Relaxed structures from a DFT study of these cases:
- a Ga dangling bond (backed by three N) with added F near the interface of SiO2 on GaN(1-100)
- a Ga dangling bond (backed by three N) near the interface of SiO2 on GaN(1-100)

They can include metastable forms and reference structures, such as a clean host or a free molecule. Learned potentials proposed many of the starting structures, and made any amorphous part.

A periodic cell (FGa80H4N80O70Si35, charge +1), relaxed in r2SCAN:
270
Lattice="12.7344 0 0 0 10.3688 0 -0.7418 0.9081 25.2844" pbc="T T T"
N 10.907 4.686 0.396
Ga 10.919 2.714 0.574
N 1.413 4.731 0.645
N 4.595 4.828 0.607
Ga 10.946 7.921 0.611
Ga 1.413 8.026 0.573
N 10.866 9.874 0.629
N 1.481 10.016 0.582
Ga 1.42 2.778 0.661
N 7.724 4.591 0.68
Ga 7.752 8.003 0.661
Ga 4.613 2.872 0.78
Ga 4.584 8.051 0.755
N 4.643 10.004 0.808
Ga 7.746 2.683 0.931
N 7.714 9.97 0.888
Ga 12.494 5.406 1.433
Ga 12.536 0.222 1.465
Ga 9.347 5.344 1.512
N 12.561 7.356 1.549
N 12.527 2.17 1.556
Ga 6.186 5.413 1.632
Ga 2.991 5.463 1.557
N 9.355 7.293 1.595
N 2.957 7.404 1.614
Ga 9.362 0.196 1.704
Ga 3.006 0.27 1.664
N 9.421 2.138 1.713
N 2.999 2.218 1.662
N 6.181 7.357 1.668
Ga 6.165 0.253 1.822
N 6.126 2.192 1.824
N 12.515 4.767 3.325
Ga 12.522 2.803 3.39
N 2.999 4.789 3.402
N 9.348 4.758 3.393
Ga 3.002 8.015 3.418
Ga 9.346 7.956 3.418
Ga 12.549 7.989 3.366
N 12.539 9.95 3.358
Ga 2.988 2.836 3.477
Ga 9.379 2.806 3.502
N 6.166 4.791 3.482
Ga 6.179 7.988 3.504
N 9.363 9.91 3.517
N 2.985 9.97 3.481
Ga 6.161 2.841 3.594
N 6.163 9.937 3.603
Ga 1.364 0.239 4.336
Ga 1.379 5.397 4.285
Ga 10.944 5.388 4.304
N 10.966 7.345 4.341
N 1.415 7.351 4.279
Ga 4.554 0.239 4.447
Ga 7.782 0.218 4.446
Ga 10.977 0.21 4.355
N 1.371 2.184 4.356
N 7.788 2.177 4.446
N 10.973 2.156 4.392
Ga 4.561 5.431 4.384
Ga 7.778 5.41 4.377
N 4.56 7.379 4.412
N 7.782 7.357 4.419
N 4.549 2.192 4.454
Ga 1.505 8.036 6.049
N 1.4 4.738 6.144
Ga 10.838 8.05 6.138
Ga 1.386 2.787 6.195
Ga 10.926 2.772 6.218
N 10.894 4.721 6.154
N 4.561 4.795 6.234
N 7.763 4.786 6.229
N 1.371 9.959 6.204
N 10.948 9.969 6.231
Ga 4.558 2.84 6.266
Ga 7.767 2.831 6.265
Ga 4.565 8.013 6.256
Ga 7.75 8.006 6.256
N 4.549 9.963 6.273
N 7.763 9.956 6.279
N 12.532 7.2 6.624
Ga 12.509 5.24 7.034
Ga 2.951 5.432 7.126
Ga 9.357 5.412 7.148
N -0.209 2.173 7.162
N 2.959 2.188 7.155
N 6.165 2.2 7.167
N 9.35 2.191 7.196
Ga 6.165 5.426 7.15
N 2.943 7.393 7.187
N 6.153 7.378 7.176
N 9.373 7.374 7.176
Ga -0.199 10.574 7.18
Ga 2.957 10.606 7.168
Ga 6.152 10.612 7.163
Ga 9.351 10.613 7.174
F 0.34 7.427 8.061
N -0.22 4.837 8.947
Ga -0.225 2.853 8.986
Ga 2.963 2.868 8.968
Ga 6.164 2.853 8.995
Ga 9.335 2.862 9.029
N 2.942 4.831 8.972
N 6.17 4.808 8.996
N 9.36 4.815 9.001
Ga 6.146 8.029 9.015
Ga 9.377 8.045 9.013
N 2.942 9.988 9.005
N 6.144 9.979 8.99
N 9.357 9.994 9.011
Ga 2.947 8.046 9.078
N -0.21 10.042 9.074
Ga -0.164 8.254 9.686
N 1.373 2.231 9.877
N 4.56 2.205 9.868
Ga 7.767 5.426 9.945
Ga 1.362 5.487 9.931
Ga 4.557 5.461 9.879
N 7.771 7.381 9.88
Ga 4.552 10.611 9.918
Ga 7.728 10.642 9.893
N 7.74 2.23 9.959
N 10.927 2.253 9.962
Ga 10.938 5.433 9.961
N 4.549 7.411 9.985
Ga 1.415 10.66 9.99
Ga 10.907 10.682 9.961
N 10.929 7.398 10.053
N 1.469 7.434 10.273
Ga 1.37 2.902 11.667
Ga 4.546 2.867 11.671
N 4.552 4.826 11.683
N 1.343 4.854 11.736
Ga 7.758 8.054 11.673
N 4.52 9.977 11.736
N 7.715 9.999 11.693
Ga 7.704 2.855 11.824
Ga 10.934 2.886 11.811
N 7.78 4.796 11.803
N 10.905 4.831 11.817
N 1.372 9.964 11.808
N 10.935 9.977 11.768
Ga 4.57 8.044 11.864
Ga 10.898 8.024 11.906
Ga 1.463 8.049 12.193
N 2.948 2.252 12.535
N -0.171 2.175 12.63
N 6.238 7.351 12.636
Ga 9.303 10.614 12.637
N 6.08 2.159 12.722
N 9.328 2.177 12.663
Ga 2.977 5.431 12.667
Ga 6.139 5.396 12.665
N 9.276 7.434 12.721
Ga -0.216 10.58 12.749
Ga 6.122 10.565 12.685
Ga -0.222 5.395 12.789
Ga 9.326 5.448 12.84
Ga 2.967 10.649 12.753
N -0.256 7.347 12.976
N 3.108 7.383 13.162
H 9.348 2.46 13.646
Si 2.894 2.887 14.184
O 5.993 4.425 14.19
O 2.879 4.473 14.17
O 6.07 9.552 14.204
O 9.135 9.802 14.229
H 2.91 10.291 14.224
Si 0.03 2.781 14.27
Si 5.759 2.853 14.335
O -0.197 4.362 14.284
Si 6.353 7.981 14.291
Si 9.185 8.208 14.327
O -0.23 9.633 14.316
O 9.471 5.016 14.601
Si 12.133 8.097 14.585
O 1.506 2.316 14.793
O 4.275 2.376 14.834
Si 3.632 7.479 14.943
O 5.208 7.075 14.981
O 7.8 7.625 14.953
O 10.581 7.79 14.999
O 11.643 1.925 15.055
O 6.691 2.145 15.409
O 3.682 8.923 15.714
O 0.154 7.382 15.805
O 2.84 6.447 15.889
Si 9.369 4.694 16.18
O 7.91 4.113 16.527
Si 11.37 2.272 16.611
O 10.396 3.528 16.622
Si 7.281 2.671 16.818
O 8.257 1.442 17.118
O 9.628 5.877 17.244
O 0.05 2.682 17.26
Si 3.898 9.174 17.322
O 10.781 1.005 17.414
Si 0.097 7.598 17.428
Si 2.784 6.419 17.525
O 0.399 9.18 17.595
O 2.8 10.308 17.687
O 1.244 6.597 17.984
O 3.634 7.716 17.997
O 5.299 9.633 18.016
O 6.291 2.904 18.052
Si 9.357 1.042 18.191
O 3.425 5.096 18.186
O 11.473 7.306 18.227
Si 1.438 9.998 18.511
Si 10.118 6.526 18.637
Si 0.428 2.503 18.822
O 9.028 9.986 18.794
O 0.818 0.971 19.111
O 1.627 3.482 19.131
O 8.925 7.477 19.158
O 9.389 2.204 19.321
O 4.136 2.764 19.347
Si 3.107 3.998 19.347
Si 5.724 2.534 19.509
Si 5.636 9.832 19.62
O 11.919 2.935 19.735
O 1.825 8.994 19.69
Si 8.552 8.875 19.85
O 6.044 1.004 19.872
O 10.442 5.565 19.923
O 6.941 8.963 20.065
Si 10.579 2.368 20.413
O 4.315 9.524 20.528
O 6.363 3.426 20.709
O 3.173 4.615 20.829
Si 2.917 8.74 20.831
O 10.901 0.885 20.938
O 3.281 7.185 20.874
O 8.168 5.315 21.147
O 5.491 5.843 21.212
O 9.429 9.075 21.217
Si 9.766 5.048 21.311
O 10.071 3.462 21.48
Si 6.687 4.784 21.517
Si 3.89 5.865 21.511
O 12.07 8.96 21.758
Si 10.726 9.886 21.778
O 2.082 9.111 22.154
O 10.364 5.732 22.69
Si 0.593 9.259 22.772
O 6.691 4.655 23.144
O 3.496 5.781 23.092
O 0.333 10.848 23.098
O 10.552 10.404 23.298
O 2.65 0.881 23.828
O 8.232 11.03 23.807
O 8.282 6.577 23.927
O 5.449 11.063 23.87
Si 9.889 6.443 24.073
O 5.653 6.811 24.117
O 0.549 8.394 24.136
Si 1.113 1.272 24.235
Si 6.909 5.827 24.226
Si 9.765 1.022 24.264
O 10.114 2.585 24.349
O 0.799 2.834 24.346
Si 4.061 6.615 24.339
O 10.448 7.906 24.337
H 7.063 8.719 24.438
Si 6.882 1.16 24.526
Si 4.052 1.296 24.478
O 4.101 2.891 24.524
O 3.507 8.101 24.476
O 6.98 2.732 24.651
H 0.701 5.976 24.962

A periodic cell (FGa80H4N80O70Si35, charge -1), relaxed in r2SCAN:
270
Lattice="12.7344 0 0 0 10.3688 0 -0.7418 0.9081 25.2844" pbc="T T T"
N 10.894 4.718 0.401
Ga 10.909 2.745 0.59
N 4.578 4.856 0.619
Ga 10.935 7.949 0.641
Ga 1.394 8.054 0.609
N 10.852 9.905 0.636
N 1.467 10.045 0.591
Ga 1.407 2.806 0.681
N 7.714 4.626 0.685
N 1.398 4.76 0.659
Ga 7.74 8.031 0.667
Ga 4.596 2.898 0.8
Ga 4.551 8.075 0.799
N 4.626 10.03 0.815
Ga 7.735 2.716 0.941
N 7.701 10.001 0.885
Ga 12.523 0.249 1.496
Ga 9.339 5.377 1.541
Ga 12.484 5.435 1.467
N 12.513 2.199 1.563
Ga 2.97 5.492 1.592
N 9.338 7.325 1.599
N 12.548 7.388 1.576
Ga 9.347 0.227 1.716
Ga 2.989 0.294 1.691
N 2.985 2.244 1.673
N 9.408 2.171 1.717
Ga 6.172 5.441 1.652
N 2.924 7.434 1.663
N 6.168 7.385 1.66
Ga 6.153 0.282 1.828
N 6.116 2.221 1.825
N 12.499 4.795 3.33
Ga 12.515 2.834 3.412
N 2.979 4.819 3.417
N 9.347 4.788 3.406
Ga 9.344 7.983 3.442
Ga 12.53 8.011 3.424
N 12.526 9.977 3.364
Ga 9.374 2.838 3.518
Ga 2.965 2.865 3.501
N 6.156 4.815 3.484
Ga 2.944 8.029 3.504
Ga 6.166 8.012 3.502
N 9.349 9.941 3.51
N 2.971 9.987 3.49
Ga 6.151 2.868 3.605
N 6.154 9.962 3.594
Ga 1.353 5.423 4.335
Ga 10.947 5.428 4.349
Ga 1.354 0.248 4.369
Ga 7.771 0.239 4.449
Ga 10.96 0.243 4.369
Ga 4.545 0.267 4.448
N 1.358 2.197 4.361
N 4.539 2.218 4.448
N 7.777 2.199 4.441
N 10.963 2.196 4.4
Ga 7.77 5.434 4.388
Ga 4.547 5.452 4.406
N 1.356 7.38 4.4
N 4.559 7.398 4.393
N 7.764 7.379 4.404
N 10.939 7.378 4.354
N 1.362 4.753 6.138
Ga 1.361 2.825 6.213
Ga 10.949 2.836 6.24
N 4.561 4.798 6.233
N 7.762 4.792 6.223
N 10.933 4.787 6.191
Ga 10.904 8.045 6.193
Ga 4.592 8.052 6.232
N 1.367 9.972 6.203
N 10.928 9.995 6.201
Ga 4.545 2.849 6.277
Ga 7.767 2.843 6.271
Ga 1.367 8.008 6.259
Ga 7.757 8.015 6.252
N 4.567 9.998 6.255
N 7.759 9.969 6.267
N 2.951 2.175 7.141
Ga 6.161 5.427 7.149
N 9.346 7.373 7.146
N 3.049 7.452 7.137
N 12.428 7.452 7.13
N 6.165 2.204 7.162
N 9.354 2.2 7.182
N 12.517 2.17 7.152
Ga -0.205 5.445 7.172
Ga 2.936 5.448 7.166
Ga 9.361 5.421 7.151
N 6.165 7.378 7.158
Ga 2.951 10.591 7.158
Ga 6.156 10.619 7.161
Ga 9.358 10.617 7.156
Ga 12.523 10.585 7.153
F 1.361 6.25 8.147
Ga -0.239 2.798 8.989
Ga 2.974 2.798 8.975
Ga 6.167 2.834 8.996
Ga 9.343 2.827 9.025
N 3.027 4.712 9.013
N 12.443 4.71 9.035
N 6.185 4.785 8.992
N 9.338 4.776 8.995
Ga -0.167 7.99 9.045
Ga 6.142 8.003 9
Ga 9.376 8.002 8.98
N -0.205 9.949 8.993
N 2.956 9.957 8.994
N 6.149 9.953 8.978
N 9.351 9.958 8.983
Ga 2.947 8 9.053
N 1.369 2.148 9.866
N 4.584 2.149 9.877
Ga 1.372 5.431 9.91
Ga 4.573 5.414 9.888
Ga 7.768 5.399 9.936
N 7.767 7.351 9.863
Ga 1.378 10.556 9.949
Ga 4.553 10.568 9.91
Ga 7.738 10.611 9.873
Ga 10.944 10.583 9.912
N 7.741 2.198 9.955
N 10.914 2.163 9.956
Ga 10.916 5.384 9.962
N 10.953 7.347 9.951
N 4.557 7.372 9.982
N 1.412 7.428 10.198
Ga 1.375 2.855 11.634
Ga 7.773 8.021 11.646
Ga 4.553 2.836 11.662
N 1.358 4.812 11.741
N 4.572 4.793 11.703
N 4.529 9.941 11.736
N 10.948 9.935 11.734
N 7.72 9.966 11.676
Ga 7.713 2.822 11.813
Ga 10.935 2.837 11.78
N 7.786 4.765 11.803
N 10.895 4.783 11.826
Ga 4.569 8.006 11.845
Ga 10.964 7.986 11.771
N 1.383 9.953 11.796
Ga 1.411 8.028 12.05
N 2.953 2.226 12.529
N -0.171 2.144 12.623
N 6.251 7.324 12.622
Ga 9.324 10.569 12.592
N 6.09 2.128 12.728
N 9.332 2.133 12.651
Ga 2.979 5.406 12.659
Ga 6.151 5.367 12.666
N 9.321 7.411 12.66
Ga -0.211 10.544 12.708
Ga 6.131 10.533 12.665
Ga 2.964 10.616 12.731
Ga -0.215 5.362 12.757
Ga 9.338 5.429 12.817
N -0.251 7.315 12.935
N 3.107 7.361 13.138
H 9.357 2.407 13.636
Si 0.035 2.762 14.247
Si 2.898 2.864 14.167
O 6.013 4.397 14.203
O 2.897 4.452 14.174
O 6.097 9.532 14.2
O 9.163 9.768 14.197
H 2.915 10.291 14.211
Si 5.761 2.826 14.328
O -0.198 4.342 14.275
Si 6.375 7.959 14.264
Si 9.217 8.172 14.263
O -0.245 9.613 14.292
Si 12.139 8.068 14.526
O 9.45 5.024 14.601
O 1.508 2.304 14.79
O 4.276 2.353 14.833
Si 3.639 7.468 14.897
O 7.83 7.594 14.906
O 5.22 7.073 14.974
O 10.596 7.745 14.97
O 11.651 1.924 15.066
O 6.678 2.132 15.432
O 3.686 8.908 15.699
O 0.163 7.379 15.772
O 2.858 6.445 15.874
Si 9.353 4.708 16.17
O 7.898 4.126 16.537
Si 11.372 2.301 16.605
O 10.383 3.545 16.623
Si 7.268 2.686 16.821
O 8.251 1.467 17.146
O 0.041 2.729 17.271
O 9.606 5.882 17.254
Si 3.9 9.168 17.297
O 10.787 1.042 17.433
Si 0.098 7.596 17.385
Si 2.788 6.424 17.501
O 0.399 9.177 17.578
O 2.802 10.304 17.67
O 1.246 6.602 17.96
O 3.634 7.719 17.993
O 5.293 9.638 18.01
O 6.283 2.927 18.063
Si 9.364 1.08 18.205
O 3.42 5.105 18.188
O 11.479 7.303 18.2
Si 1.437 9.999 18.488
Si 10.118 6.544 18.628
Si 0.427 2.515 18.821
O 9.04 10.026 18.819
O 0.814 0.977 19.08
O 1.633 3.481 19.147
O 8.938 7.513 19.153
O 9.394 2.244 19.334
O 4.138 2.792 19.378
Si 3.104 4.021 19.358
Si 5.727 2.555 19.521
Si 5.63 9.849 19.61
O 1.821 9.012 19.683
O 11.935 2.945 19.759
O 6.041 1.02 19.867
O 10.438 5.6 19.931
Si 8.556 8.903 19.855
O 6.941 8.984 20.057
Si 10.583 2.397 20.429
O 4.309 9.549 20.523
O 6.371 3.44 20.725
O 3.154 4.653 20.835
Si 2.908 8.768 20.831
O 10.887 0.909 20.948
O 3.284 7.217 20.883
O 8.163 5.336 21.146
O 5.481 5.853 21.211
O 9.422 9.096 21.229
Si 9.764 5.085 21.322
O 10.081 3.5 21.489
Si 6.684 4.805 21.531
Si 3.882 5.894 21.526
O 12.062 8.991 21.774
Si 10.715 9.913 21.798
O 2.068 9.143 22.149
O 10.353 5.775 22.698
Si 0.587 9.296 22.792
O 3.482 5.818 23.102
O 0.325 10.886 23.104
O 6.686 4.688 23.152
O 10.539 10.44 23.308
O 2.636 0.912 23.832
O 8.218 11.069 23.805
O 8.269 6.606 23.918
O 5.434 11.102 23.871
Si 9.875 6.477 24.094
O 5.633 6.836 24.111
Si 6.897 5.862 24.241
O 0.547 8.437 24.154
Si 9.75 1.054 24.282
Si 1.1 1.302 24.256
O 10.43 7.944 24.349
O 10.098 2.618 24.354
O 0.788 2.866 24.356
Si 4.043 6.645 24.364
H 7.048 8.754 24.441
Si 6.867 1.194 24.533
Si 4.035 1.324 24.494
O 4.08 2.92 24.535
O 3.484 8.128 24.505
O 6.965 2.767 24.655
H 0.688 6.008 24.978

A periodic cell (FGa80H4N80O70Si35, charge +3, net moment 2 μB), relaxed in HSE06:
270
Lattice="12.7344 0 0 0 10.3688 0 -0.7418 0.9081 25.2844" pbc="T T T"
N 10.9 4.703 0.399
Ga 10.912 2.735 0.558
Ga 1.417 2.802 0.638
N 1.407 4.755 0.628
N 4.595 4.839 0.599
Ga 10.943 7.947 0.596
Ga 7.737 8.028 0.64
Ga 1.405 8.056 0.561
N 10.862 9.896 0.628
N 1.473 10.041 0.58
N 7.718 4.612 0.672
Ga 4.609 2.886 0.762
Ga 4.571 8.068 0.752
N 4.634 10.017 0.803
Ga 7.737 2.703 0.903
N 7.707 9.991 0.883
Ga 12.53 0.253 1.436
Ga 12.488 5.439 1.393
N 12.524 2.2 1.55
Ga 9.337 5.367 1.478
Ga 2.995 5.489 1.515
Ga 3 0.293 1.641
Ga 6.184 5.432 1.607
N 9.347 7.316 1.577
N 2.935 7.427 1.633
N 12.557 7.386 1.56
Ga 9.353 0.223 1.677
N 2.992 2.24 1.653
N 9.413 2.163 1.704
N 6.17 7.377 1.663
Ga 6.158 0.276 1.8
N 6.123 2.213 1.814
N 12.519 4.808 3.314
Ga 12.522 2.841 3.366
N 3.014 4.821 3.372
N 9.342 4.786 3.381
Ga 2.986 8.047 3.421
Ga 9.324 7.989 3.374
Ga 12.54 8.039 3.359
N 12.535 9.993 3.354
Ga 9.367 2.833 3.48
Ga 2.994 2.865 3.453
N 6.17 4.816 3.472
Ga 6.169 8.015 3.482
N 9.36 9.942 3.506
N 2.978 9.998 3.477
Ga 6.162 2.865 3.573
N 6.159 9.962 3.593
Ga 1.406 5.439 4.201
Ga 10.93 5.426 4.24
Ga 1.363 0.286 4.302
Ga 10.97 0.264 4.316
N 10.956 7.378 4.33
Ga 7.775 0.245 4.424
Ga 4.555 0.267 4.427
N 1.368 2.228 4.353
N 4.547 2.22 4.445
N 7.786 2.203 4.441
N 10.972 2.211 4.393
Ga 7.775 5.436 4.359
Ga 4.571 5.457 4.357
N 1.371 7.393 4.36
N 4.547 7.406 4.413
N 7.777 7.385 4.409
Ga 10.717 8.12 6.037
N 1.459 4.803 6.077
Ga 1.614 8.135 6.067
Ga 1.396 2.813 6.179
Ga 10.933 2.812 6.212
Ga 4.574 2.866 6.247
N 4.582 4.822 6.215
N 7.783 4.808 6.222
N 10.929 4.811 6.158
Ga 4.593 8.041 6.24
Ga 7.731 8.03 6.233
N 1.386 10.008 6.194
N 10.946 9.991 6.204
Ga 7.767 2.85 6.25
N 4.551 9.988 6.263
N 7.768 9.978 6.266
Ga -0.153 5.365 6.772
F -0.199 7.417 6.938
N 2.962 2.235 7.145
Ga 6.181 5.438 7.137
Ga 3 5.451 7.117
Ga -0.2 10.568 7.139
Ga 2.982 0.29 7.16
Ga 6.158 0.263 7.154
Ga 9.345 0.271 7.163
N -0.207 2.188 7.152
N 6.17 2.218 7.161
N 9.365 2.223 7.19
Ga 9.349 5.433 7.16
N 2.946 7.409 7.205
N 6.158 7.393 7.174
N 9.384 7.387 7.16
N 0.165 5.364 8.674
Ga 12.457 2.56 9.028
Ga 9.316 2.835 9.039
Ga 2.971 2.855 8.973
Ga 6.161 2.851 8.992
N 3.015 4.822 8.955
N 6.171 4.805 8.978
N 9.296 4.8 9.009
Ga 6.157 8.045 9.014
Ga 9.355 8.044 8.993
N -0.205 9.96 9.014
N 2.969 10.022 8.986
N 6.146 9.99 8.979
N 9.34 9.978 8.986
Ga 3.014 8.103 9.058
N 12.146 4.525 9.241
Ga -0.147 8.117 9.474
N 1.375 2.188 9.876
N 4.561 2.215 9.875
Ga 4.612 5.465 9.891
N 7.774 7.374 9.874
Ga 4.571 10.628 9.927
Ga 7.722 10.64 9.896
N 10.871 2.148 9.996
N 7.726 2.224 9.963
Ga 7.71 5.422 9.964
Ga 1.652 5.607 10.024
N 4.566 7.415 9.982
N 10.94 7.368 10.01
Ga 1.427 10.594 9.988
Ga 10.884 10.579 9.968
Ga 10.654 5.457 10.166
N 1.499 7.502 10.176
Ga 1.364 2.895 11.667
Ga 4.547 2.869 11.688
N 4.543 4.831 11.687
N 1.347 4.864 11.716
Ga 7.761 8.049 11.677
N 4.523 9.979 11.732
N 7.714 9.99 11.684
Ga 7.691 2.844 11.839
Ga 10.912 2.842 11.847
N 7.764 4.79 11.814
N 1.374 9.966 11.802
N 10.937 9.95 11.771
N 10.846 4.796 11.918
Ga 4.577 8.049 11.875
Ga 10.927 8.019 11.905
Ga 1.454 8.076 12.202
N 2.94 2.254 12.528
N -0.173 2.172 12.626
N 6.24 7.346 12.624
Ga 9.295 10.595 12.64
N 6.074 2.154 12.728
N 9.306 2.153 12.676
Ga 2.993 5.432 12.716
Ga 6.125 5.395 12.687
N 9.289 7.423 12.698
Ga -0.214 10.578 12.747
Ga 6.125 10.563 12.69
Ga -0.226 5.391 12.798
Ga 2.974 10.654 12.753
Ga 9.27 5.443 12.925
N -0.242 7.337 12.953
N 3.102 7.388 13.142
H 9.323 2.423 13.661
Si 2.883 2.865 14.191
O 2.849 4.449 14.18
O 5.961 4.413 14.19
O 6.08 9.542 14.191
O 9.138 9.784 14.223
H 2.902 10.274 14.223
Si 0.03 2.769 14.283
O -0.164 4.351 14.268
Si 6.357 7.976 14.285
Si 9.192 8.196 14.316
O -0.211 9.612 14.29
Si 5.751 2.842 14.353
Si 12.144 8.088 14.587
O 9.414 5.026 14.657
O 1.5 2.28 14.783
O 4.265 2.352 14.822
O 5.205 7.064 14.947
O 7.806 7.608 14.923
O 11.624 1.93 15.041
Si 3.639 7.493 14.957
O 10.592 7.772 14.961
O 6.684 2.151 15.423
O 3.713 8.931 15.71
O 0.154 7.378 15.801
O 2.842 6.451 15.873
Si 9.327 4.686 16.235
Si 11.341 2.263 16.607
O 10.36 3.51 16.607
O 7.871 4.111 16.572
Si 7.25 2.664 16.853
O 8.225 1.439 17.144
O 0.017 2.68 17.245
O 9.609 5.863 17.284
Si 3.901 9.175 17.331
O 10.749 0.987 17.381
Si 0.097 7.587 17.433
Si 2.786 6.411 17.517
O 0.399 9.164 17.597
O 2.788 10.298 17.663
O 1.246 6.584 17.967
O 3.633 7.709 17.977
O 5.288 9.632 18.037
O 6.243 2.89 18.065
Si 9.345 1.035 18.194
O 3.428 5.09 18.171
O 11.472 7.289 18.216
Si 1.436 9.996 18.502
Si 10.117 6.53 18.661
Si 0.422 2.504 18.803
O 9.024 9.983 18.799
O 0.813 0.973 19.08
O 1.623 3.484 19.083
O 8.932 7.485 19.179
O 9.409 2.198 19.314
Si 3.091 4.006 19.342
O 4.119 2.777 19.39
Si 5.703 2.533 19.536
Si 5.631 9.836 19.639
O 11.928 2.934 19.733
O 1.835 9.009 19.689
O 6.029 1.007 19.893
O 10.448 5.578 19.945
Si 8.546 8.883 19.861
O 6.938 8.97 20.076
Si 10.59 2.371 20.411
O 4.313 9.534 20.548
O 6.365 3.421 20.724
O 3.124 4.648 20.813
Si 2.915 8.756 20.838
O 3.285 7.207 20.892
O 10.907 0.897 20.953
O 8.165 5.31 21.15
O 5.475 5.827 21.209
O 9.42 9.094 21.226
Si 9.76 5.045 21.314
O 10.075 3.464 21.476
Si 6.682 4.787 21.514
Si 3.876 5.871 21.501
O 12.058 8.966 21.767
Si 10.72 9.897 21.779
O 2.069 9.126 22.154
O 10.344 5.725 22.704
Si 0.584 9.267 22.768
O 6.698 4.689 23.148
O 3.5 5.783 23.09
O 0.32 10.854 23.103
O 10.543 10.407 23.305
O 2.64 0.893 23.829
O 8.227 11.041 23.812
O 5.441 11.068 23.871
O 8.28 6.624 23.955
Si 9.884 6.458 24.067
O 5.645 6.844 24.128
O 0.547 8.411 24.14
Si 1.105 1.288 24.22
Si 6.905 5.864 24.215
Si 9.759 1.037 24.252
O 0.791 2.847 24.339
Si 4.055 6.625 24.326
O 10.109 2.596 24.352
O 10.473 7.902 24.355
H 7.038 8.751 24.414
Si 6.872 1.173 24.511
Si 4.045 1.306 24.465
O 4.096 2.896 24.521
O 3.475 8.093 24.5
O 6.968 2.742 24.637
H 0.696 5.994 24.944
